GGA-PBEsol run on K₂NaTa₃O₉ (space group P3̄m1, trigonal) finished: volume = 12.6 Å³/atom
r²SCAN run on Cd2Hg3S2Te3 (space group Imm2), at 6 GPa finished: volume = 23.4 Å³/atom
PET-MAD-S 1.6 (machine-learned potential) run on Ge4Si7C (space group P3m1), -1.5% biaxial strain in the (0001) plane finished: volume = 18.8 Å³/atom
GGA-PBEsol run on Ti₄NbMo₃Fe₄ (space group P2/m, monoclinic), external pressure of 8 GPa finished: volume = 13.8 Å³/atom
r²SCAN+rVV10 run on AlBN₂ (space group P6̄m2, hexagonal) finished: volume = 12.2 Å³/atom
MACE-MPA-0 (machine-learned potential) run on BaCuSO (space group Pmmm, orthorhombic) finished: volume = 20.7 Å³/atom
PET-OMat-S (machine-learned potential) run on MgTiPt₆ (space group P4/mmm, tetragonal) finished: volume = 15.4 Å³/atom
rev-vdW-DF2 run on MoSn3S4Se4 (space group P3m1) finished: volume = 23.4 Å³/atom
PET-OMat-S (machine-learned potential) run on CsBr3 (space group R-3m) finished: volume = 61.0 Å³/atom
rVV10 run on TiPt₂Se₅Te (space group P3m1, trigonal) finished: volume = 23.3 Å³/atom
LDA run on PbSnSe₂ (space group Amm2, orthorhombic) finished: volume = 26.2 Å³/atom
MACE-MPA-0 (machine-learned potential) run on Zr4PdPtNi2Si4 (space group Pm) finished: volume = 17.7 Å³/atom
MACE-MPA-0 (machine-learned potential) run on RbY2TlSe4 (space group P-6m2), +1% biaxial strain in the (11-20) plane finished: volume = 31.2 Å³/atom
LDA run on In2Al4Sb3As3 (space group P3m1) finished: volume = 26.8 Å³/atom
r²SCAN run on Ti₃Co₂Si₃ (space group Cmcm, orthorhombic), +2.4% [010] uniaxial strain finished: volume = 13.6 Å³/atom
GGA-PBEsol run on SrWO₄ (space group P2/c, monoclinic) finished: volume = 13.8 Å³/atom
r²SCAN run on Cs2RbAuF6 (space group Fm-3m) finished: volume = 21.2 Å³/atom
r²SCAN run on VCr₂GaO₆ (space group R3, rhombohedral) (remark: not the ground state) finished: volume = 9.9 Å³/atom
LDA run on C₆Cl₈O₄ (space group P1̄, triclinic), external pressure of 3 GPa finished: volume = 14.0 Å³/atom
GGA-PBEsol run on Zr₂Ta₃Cr (space group R3̄m, rhombohedral), +1.2% [11̄00] uniaxial strain finished: volume = 18.5 Å³/atom
PET-OMAD-S (machine-learned potential) run on W₂Ru₅ (space group R3̄m, rhombohedral) finished: volume = 14.1 Å³/atom
OFR2 run on MoRu₄Al₃ (space group P4/mmm, tetragonal) finished: volume = 13.5 Å³/atom
PET-OMat-S (machine-learned potential) run on Hg6S4SeTe (space group P3m1), -1% uniaxial strain along [11-20] finished: volume = 29.1 Å³/atom
r²SCAN run on Cs₂KAg₃O₆ (space group C2/m, monoclinic) finished: volume = 18.5 Å³/atom